HSE06 run on Ga2Al2P3As (P3m1) finished: volume = 21.1 Å³/atom
PET-OMat-S (machine-learned potential) run on Cu4MoSO10 (Cm) finished: volume = 13.3 Å³/atom